According to ωB97M-V//ωB97X-D3(BJ), the gas-phase dissociation PMe2(SMe)⁻ → PMe2⁻ + SMe (remark: not checked against measurements; the ion is at best metastable) has a fragmentation energy at 0 K of 1.74 eV.

According to DFT (r2SCAN), wurtzite GaN co-doped with Ca (16.7% of cation sites) and Si (16.7% of cation sites) ((0001) film, equibiaxial strain -2%, one SQS realization (Ga32Ca8Si8N48), single polarization domain) (remark: not checked against measurements; functionals disagree widely) has a piezoelectric stress constant e33 of 0.19 C m⁻².